Simulation summary

* MoS3SeTa (P1, no. 1), Cr incorporated on the Mo sublattice (next to 3 S and 3 Se), substitution level 1/4: rVV10 a-axis lattice constant 3.328 Å, b 5.756 Å, c-axis length 12.87 Å, avg. dopant–NN distance (6 neighbors) 2.458 Å, relative variation of the volume per atom -0.646 %
* Ca3Ga4P8Sr3 (C2, no. 5): DFT-HSE06 mean bond length at the Sr site for 6-fold coordination 3.098 Å, mean bond length at the Ca site for 6-fold coordination 3.057 Å
* CTi2 (Pnma, no. 62), (100)-oriented surface, film thickness 5.0 Å: DFT-r2SCAN WF 2.81 eV
* ordered Si0.5Ge0.5O2 (Cmmm, no. 65): DFT-r2SCAN computed largest eigenvalue gap in the neighborhood of the Fermi level 3.970 eV, computed energy separation between the highest filled and lowest empty states 3.970 eV
* CoCuIn (Cmcm, no. 63), Pt incorporated on the Co sublattice, substitution level 1/8: N12 near-Fermi-level density of states (DOS, window half-width ≈ 0.4 eV) 0.719 states/eV per atom, spin polarization near the Fermi level -4.19 %, total magnetization of the cell 0.740 Bohr magnetons, maximum spin magnetic moment on a single atom 1.234 Bohr magnetons
* O4SiZr (I41/amd, no. 141), Ni incorporated on the Zr sublattice, substitution level 1/6: DFT-r2SCAN total magnetization of the cell 4 Bohr magnetons, maximum spin magnetic moment on a single atom 1.987 Bohr magnetons
* Se6TeTi2 (C2/m, no. 12): r2SCAN+D3(BJ) (remark: doubtful: the gap is so narrow that the bands may be crossed or inverted) computed Eg^dir 0.295 eV
* AsBa2OPZn2 (Cm, no. 8), (010)-oriented surface, film thickness 8.1 Å: SevenNet-l3i5 (machine-learned potential) surface energy γ 0.54 J/m²
* Pb5Sn3Te8 (Cmmm, no. 65): OFR2 computed largest eigenvalue gap in the neighborhood of the Fermi level 0.217 eV, computed energy separation between the highest filled and lowest empty states 0.217 eV
* AlAs4BGa2 (R3m, no. 160), neutral B vacancy, supercell size: 72 atoms: DFT-r2SCAN mean outward displacement of first-shell atoms from the defect site 0.066 Å, largest atomic shift in the host crystal 0.580 Å
* Cl5Cs2Tl3 (C2/m, no. 12), (100)-oriented surface, film thickness 6.7 Å: HISS (remark: doubtful: it includes the strain energy of another functional's geometry) surface energy γ 0.16 J/m²
* MnNi6Pt5 (Cmmm, no. 65), (010)-oriented surface, film thickness 11.2 Å: DFT-r2SCAN total magnetic moment per atom 0.91 μB/atom
* Cu2MnRb2Te4, (110)-oriented slab, approximately 8 Å thick, indexed in the ordered unit cell, with Se on the outermost Te sites: DFT (LDA) computed band gap Eg 0.00 eV
* S10Sn4Zr, 2D slab: TM EA 5.61 eV
* BaPd2Sn2 (P4/nmm), (100) surface, 4.7 Å film: DFT-PBEsol surface energy γ 0.79 J/m²
* MnAu14Ge (Amm2), neutral Au vacancy (site 6 of 7), 32-atom cell: DFT-PBEsol near-Fermi-level density of states (DOS, window half-width ≈ 0.4 eV) 0.384 states/eV per atom, spin polarization near the Fermi level -13.43 %, total magnetization of the cell 8.106 Bohr magnetons, maximum spin magnetic moment on a single atom 4.052 Bohr magnetons
* Ag4Au (I4/m, no. 87), (110)-oriented surface, film thickness 13.6 Å: DFT-PBEsol surface energy γ 1.23 J/m²
* mcbirneyite (Cu3O8V2), Be incorporated on the Cu sublattice (5-fold site), substitution level 1/6: EV93 (remark: doubtful: the moment doesn't fit the electron count, so bands are partly filled on this k-mesh) total magnetization of the cell 3.741 Bohr magnetons, maximum spin magnetic moment on a single atom 0.608 Bohr magnetons
* Ba2CdS3 (Pnma): DFT-HSE06 computed largest eigenvalue gap in the neighborhood of the Fermi level 3.186 eV, computed energy separation between the highest filled and lowest empty states 3.186 eV
* CrV3Zr2 (R-3m, no. 166), Na incorporated on the Zr sublattice, substitution level 1/8: DFT-HSE06 near-Fermi-level density of states (DOS, window half-width ≈ 0.4 eV) 0.864 states/eV per atom
* BaH2Sn2O4 (P21/m), Pb substituting for Ba, 1 in 4: DFT-HSE06 computed largest eigenvalue gap in the neighborhood of the Fermi level 2.684 eV, computed energy separation between the highest filled and lowest empty states 2.684 eV
* AuIn8 (I4/mmm, no. 139): DFT-HSE06 (remark: doubtful: it includes the strain energy of another functional's geometry) ΔEf -0.01 eV atom⁻¹
* Ba2F6Ni (P-3m1, no. 164), (10-10)-oriented surface, film thickness 9.9 Å: PBEsol+DMFT largest long-lived d-shell local moment in the paramagnetic state 1.933 Bohr magnetons, largest instantaneous d-shell magnetic moment 1.950 Bohr magnetons
* Ge2S9SeSn8 (P1, no. 1), neutral Ge-on-S antisite defect (site 7 of 9), pure-element reservoirs, 40-atom supercell: DFT (LDA) (remark: doubtful: it includes the strain energy of another functional's geometry) formation energy E_f 1.96 eV